stack of α-In2Se3-type In2S3 (fourfold side up), α-In2Se3-type In2S3 (fourfold side up) and α-In2Se3-type In2S3 (fourfold side down) (bottom to top) in AcBbA BaCcB CaAbC stacking, sites lettered from the bottom, anions in capitals / r2SCAN+rVV10 (remark: not checked against measurements; rough, as the gap is nearly or fully closed) / CBM weight on layer 2 from the bottom: 50 % / CBM weight on layer 3 from the bottom: 47 %
missing oxygen atom in amorphous In-Ga-Zn oxide with In, Ga and Zn in the atomic ratio 10:1:1, 177-atom sample no. 1 / HSE06 (relaxed in HSE06) (remark: a learned potential made the glass; not checked against measurements) / activation energy for long-range migration out of the deepest trap site, charge +2: 1.39 eV